| formula | system | functional | remark | result |
|---|---|---|---|---|
| dissociation of adsorbed NH3 to adsorbed NH2 and H on Rh(111) with 1.3 preadsorbed acetylacetonate ligands per nm² | 1.57 nm² cell, acac: acetylacetonate | harmonic transition-state theory on RPBE//rev-vdW-DF2 | any barrier to entering the layer is left out | log10 of the reactive uptake coefficient at 300 °C, excluding site blocking by the layer -9.3 |
| N2H4(ads) → 2 NH2(ads) on Ru(0001) with 11.8 preadsorbed O atoms per nm² | surface cell area 1.02 nm² | harmonic transition-state theory on rev-vdW-DF2 | this method missed its lab check on clean surfaces' barriers; the layer rearranges into a higher form than its reference, and a lower one may exist; any barrier to entering the layer is left out | log10 of the reactive uptake coefficient at 300 °C, excluding site blocking by the layer -0.2 |
| SiH2Cl2(ads) → SiHCl2(ads) + H(ads) on Ti5Si3(0001) with mixed Si/Ti termination | - | harmonic transition-state theory on rev-vdW-DF2 | this method missed its lab check on barriers; the saddle has no imaginary mode on a rigid slab; the program warned about an electronic state; it probably has a faster way to split | log₁₀ of the surface reaction probability per collision from the gas phase at 300 °C 0.0 |
| NH3* → NH2* + H* on Mo(110) precovered with 2.9 (CH3)3CN/nm² | surface cell area 1.75 nm² | harmonic transition-state theory on RPBE//rev-vdW-DF2 | any barrier to entering the layer is left out | log10 of the reactive uptake coefficient at 300 °C, excluding site blocking by the layer -8.1 |
| reaction AlI* → Al* + I* on Al/Ni-terminated NiAl(110) precovered with 3.2 I per nm² | surface cell area 0.94 nm² | harmonic transition-state theory on RPBE//rev-vdW-DF2 | the barrier may be too high, as the path starts above the reactants' lowest state; any barrier to entering the layer is left out; an earlier saddle may be higher | log10 of the reactive uptake coefficient at 300 °C, excluding site blocking by the layer -0.9 |
| reaction HN(CH3)2* → N(CH3)2* + H* on Si-terminated tetragonal MoSi2(112) precovered with 2.4 N(CH3)2 per nm² | surface cell area 1.24 nm² | harmonic transition-state theory on rev-vdW-DF2 | this method missed its lab check on clean surfaces' barriers; any barrier to entering the layer is left out | log10 of the reactive uptake coefficient at 300 °C, excluding site blocking by the layer -1.3 |
| SiF3I_ad → SiF2I_ad + F_ad on TiSi2(021) (C49 phase, Si termination, axes b > c > a) | - | harmonic transition-state theory on RPBE//rev-vdW-DF2 | the path may rise further; only an estimate, as no saddle converged | log₁₀ of the surface reaction probability per collision from the gas phase at 300 °C -10.4 |
| reaction AlH2(acac)* → AlH2* + acac* on Al-terminated θ-CuAl2(001) | acac: acetylacetonate | harmonic transition-state theory on r2SCAN+rVV10//rev-vdW-DF2 | the same calculation in rev-vdW-DF2 missed its lab check on barriers; DFT didn't follow the whole path | log₁₀ of the surface reaction probability per collision from the gas phase at 300 °C 0.0 |
| surface reaction HCOOH_ads → HCO_ads + OH_ads on Ir(111) with a F precoverage of 11.6 × 10¹⁴ atoms/cm² | surface cell area 1.03 nm² | harmonic transition-state theory on optB88-vdW//rev-vdW-DF2 | the same calculation in rev-vdW-DF2 missed its lab check on clean surfaces' barriers; any barrier to entering the layer is left out | log10 of the reactive uptake coefficient at 300 °C, excluding site blocking by the layer 0.0 |
| AlH2I(ads) → AlH2(ads) + I(ads) on IrAl(110) with mixed Al/Ir termination | - | harmonic transition-state theory on r2SCAN+rVV10//rev-vdW-DF2 | the same calculation in rev-vdW-DF2 missed its lab check on barriers; the barrier may be far too high, as the path may not begin at the reactant's lowest pose; the saddle is mainly another motion than the bond's breaking | log₁₀ of the surface reaction probability per collision from the gas phase at 300 °C 0.0 |